First-principles data

non-crystalline SiCN hydrogenated to 21 at.% H (cell formula Si₄₆N₃₂C₂₆H₂₈), one Kr atom by r2SCAN+rVV10 (remark: not checked against measurements; the glass is a bond-switching model; in some cells counted from a lower form of the glass) => median E_a for diffusion (highest transition state on the easiest route through the glass vs. the most stable site, n = 5 cells) 3.13 eV, diffusion barrier height ΔE‡ + ΔZPE (highest point of the easiest path through the glass minus the lowest site, median of 5 cells) 3.13 eV
a-Si₄O₅N₂, one CO molecule by r2SCAN+rVV10 (remark: not checked against measurements; a learned potential made the glass; for the intact gas, which may also react with the glass; in some cells a lower site may be missing) => median E_a for diffusion (highest transition state on the easiest route through the glass vs. the most stable site, n = 5 cells) 1.83 eV, diffusion barrier height ΔE‡ + ΔZPE (highest point of the easiest path through the glass minus the lowest site, median of 5 cells) 1.87 eV
amorphous Al2SiO5, one triplet O2 molecule, at one cell's bottleneck, in a ring of 3 Al, 4 Si and 7 O atoms, centred 1.56 Å from the nearest atom of the undisturbed glass, closest contact O to O 2.28 Å by PBE0-D3(BJ) on r2SCAN+rVV10 geometries (remark: not checked against measurements; a learned potential made the glass; bonds of the glass change; the search can miss sites where the gas takes an electron or reacts; counted from a lower form of the glass) => percolation barrier for diffusion through the glass, measured from the deepest site 2.07 eV
amorphous organosilicate dielectric (SiCOH) averaging 0.33 methyl groups per silicon atom (simulated as Si₃₀C₁₀O₅₅H₃₀), one N2 molecule by PBE0-D3(BJ) on r2SCAN+rVV10 geometries (remark: not checked against measurements; the glass is a bond-switching model; in some cells what the saddle joins is unconfirmed, or the top is approximate, as no saddle converged, or the barrier is only a lower bound for its path, or a structure isn't fully relaxed) => median E_a for diffusion (highest transition state on the easiest route through the glass vs. the most stable site, n = 5 cells) 0.76 eV
H-containing amorphous SiBCN (8 at.% H, simulated as Si₂₈B₂₄N₅₄C₈H₁₀), one Ar atom by r2SCAN on r2SCAN+rVV10 geometries (remark: not checked against measurements; the glass is a bond-switching model; in some cells counted from a lower form of the glass) => median E_a for diffusion (highest transition state on the easiest route through the glass vs. the most stable site, n = 5 cells) 1.78 eV
sp²-bonded amorphous BN, one Ne atom by PBE0-D3(BJ) on r2SCAN+rVV10 geometries (remark: not checked against measurements; the glass is a bond-switching model; in some cells counted from a lower form of the glass) => median E_a for diffusion (highest transition state on the easiest route through the glass vs. the most stable site, n = 5 cells) 1.81 eV
amorphous Si2N2O, one Ar atom, at one cell's bottleneck, in a ring of 6 Si, 5 N and 1 O atoms, centred 1.56 Å from the nearest atom of the undisturbed glass, closest contact Ar to O 2.23 Å by PBE0-D3(BJ) on r2SCAN+rVV10 geometries (remark: not checked against measurements; a learned potential made the glass; counted from a lower form of the glass) => percolation barrier for diffusion through the glass, measured from the deepest site 5.73 eV
normal-density amorphous SiO₂ generated by bond switching, one triplet O2 molecule, diffusion bottleneck in a single cell, Si7O7 ring, centred 2.46 Å from the closest atom of the pristine glass, closest O···O contact 2.52 Å by r2SCAN on r2SCAN+rVV10 geometries (remark: the same calculation in r2SCAN+rVV10 missed its lab check on average over such films; the glass is a bond-switching model; the search can miss sites where the gas takes an electron or reacts; a structure isn't fully relaxed) => percolation barrier for diffusion through the glass, measured from the deepest site 0.75 eV
a-Al₂O₃, one Ar atom by r2SCAN+rVV10 (remark: not checked against measurements; a learned potential made the glass; in some cells the gas only turns or shifts at the saddle, or a lower path may be missing, or counted from a lower form of the glass) => median E_a for diffusion (highest transition state on the easiest route through the glass vs. the most stable site, n = 5 cells) 3.79 eV, diffusion barrier height ΔE‡ + ΔZPE (highest point of the easiest path through the glass minus the lowest site, median of 5 cells) 3.79 eV
a-HfAl₂O₅, one H2O molecule, bottleneck of one cell, d(center–nearest atom) = 1.73 Å in the unperturbed host, guest–host d_min = 1.30 Å for H···O by r2SCAN+rVV10 (remark: not checked against measurements; a learned potential made the glass; for the intact gas, which may also react with the glass; counted from a lower form of the glass) => percolation barrier for diffusion through the glass, measured from the deepest site 2.12 eV
amorphous organosilicate dielectric (SiCOH) averaging 0.67 methyl groups per silicon atom (simulated as Si₂₇C₁₈O₄₅H₅₄), one NO molecule, bottleneck of one cell, d(center–nearest atom) = 1.74 Å in the unperturbed host, guest–host d_min = 2.51 Å for O···H by PBE0-D3(BJ) on r2SCAN+rVV10 geometries (remark: not checked against measurements; the glass is a bond-switching model; the search can miss sites where the gas takes an electron or reacts; what the saddle joins is unconfirmed; a structure isn't fully relaxed; the top is approximate, as no saddle converged) => percolation barrier for diffusion through the glass, measured from the deepest site 0.11 eV
a-AlN, one Ne atom by rev-vdW-DF2 on r2SCAN+rVV10 geometries (remark: not checked against measurements; a learned potential made the glass; in some cells counted from a lower form of the glass) => median E_a for diffusion (highest transition state on the easiest route through the glass vs. the most stable site, n = 5 cells) 2.83 eV
CH₂-bridged OSG (SiCOH) with CH₂ at 25% of the bridging sites (modeled as Si₃₂C₁₆O₄₈H₃₂), one NO molecule, passing through a ring of 8 Si, 2 C and 6 O at one cell's bottleneck, centered 1.35 Å from the nearest atom of the glass before gas insertion, closest approach O to H 2.33 Å by rev-vdW-DF2 on r2SCAN+rVV10 geometries (remark: not checked against measurements; the glass is a bond-switching model; the search can miss sites where the gas takes an electron or reacts; a lower site may be missing) => percolation barrier for diffusion through the glass, measured from the deepest site 0.75 eV
hydrogenated amorphous silicon nitride (a-SiN:H, 20 at.% H, Si₄₄N₆₂H₂₆ supercell), one NH3 molecule by PBE0-D3(BJ) on r2SCAN+rVV10 geometries (remark: not checked against measurements; the glass is a bond-switching model; for the intact gas, which may also react with the glass; in some cells a lower path may be missing, or counted from a lower form of the glass) => median E_a for diffusion (highest transition state on the easiest route through the glass vs. the most stable site, n = 5 cells) 2.58 eV
amorphous Ga2O3, one H2 molecule, at one cell's bottleneck, in a ring of 4 Ga and 4 O atoms, centred 1.98 Å from the nearest atom of the undisturbed glass, closest contact H to O 1.89 Å by PBE0-D3(BJ) on r2SCAN+rVV10 geometries (remark: not checked against measurements; a learned potential made the glass; for the intact gas, which may also react with the glass; a lower site may be missing) => percolation barrier for diffusion through the glass, measured from the deepest site 1.21 eV